Calculated properties

Q: What does PBEsol give for polar orthorhombic (Pca21) HfO2 with Er on 18.8% of the cation sites and compensating vacancies on 4.69% of the O sites (stress-free, one quasi-random Hf26Er6O61 cell, single domain, axis 1 the long one and 3 along the polarization as counted from fluorite) (remark: not checked against measurements; the polar phase is strongly distorted)?
A: The e31 is 1.62 C/m², the e32 is 0.43 C/m², the e15 is 0.39 C/m² and the e24 is 0.76 C/m².

Task: estimate the PBEsol result for ytterbium-doped Hf0.5Zr0.5O2 in the polar Pca2_1 phase, Yb on 12.5% of cation sites with compensating V_O on 3.12% of O sites (σ = 0, Hf14Zr14Yb4O62 SQS (one configuration), monodomain, direction 1 = longest axis, direction 3 = +P defined from the fluorite structure) (remark: not checked against measurements).
Answer: e31 0.27 C/m², e32 -1.00 C/m², e15 0.25 C/m² and e24 0.79 C/m²